DFT results

Ba2SrAg2 (P4/mbm), neutral Ba-on-Sr antisite, 30-atom cell; BEEF-vdW; density of states within about 0.4 eV of the Fermi level 0.809 states/eV per atom
Zr5Sb3S (P-31m), neutral S vacancy, 54-atom cell; DFT (PBEsol); density of states within about 0.4 eV of the Fermi level 0.544 states/eV per atom